First-principles data

| formula | symmetry | method | d(log moment)/d(log volume) | bulk modulus [GPa] |
|---|---|---|---|---|
| Ca5Si2Bi | I4/mcm | r2SCAN | -0.31 | 41.4 |